Computed values

Q: What does DFT (r2SCAN) give for dipotassium hydrogen cyanurate [Cmcm, orthorhombic]?
A: The splitting of the top two valence bands is 0.03 eV.

Task: estimate the DFT (r2SCAN) result for GeNi₄Y [Cmmm, orthorhombic].
Answer: width of the hyperbolic region 0.00 eV and average interband ε₂ between 800 and 2500 nm 47

Task: estimate the r²SCAN shifted to the HSE06 gap result for AsCu₂LiS₄ [I4̄2m, tetragonal].
Answer: computed excess of the optical onset over the energy gap 0.11 eV, direct absorption onset at α = 10 μm⁻¹ 2.17 eV, absorption coefficient at 589 nm from direct transitions 8.2 per μm and ideal solar conversion efficiency of a 0.5 micron thick PV cell without phonon-assisted absorption 24.7 %

Q: What does r²SCAN+U give for Cs₃MnO₄ [Imm2, orthorhombic]?
A: The dNN(Mn–O) is 1.70 Å and the dNN(Cs–O) is 2.76 Å.